First-principles data

Calculations on Cr_B in cubic BP (defect charge of -1) with DFT-r2SCAN yield a radial distance R of the 4 nearest P atoms from Cr of 2.14 angstrom and a Cr–P stretching force constant for the 4 nearest P neighbors of 15.4 eV/Å².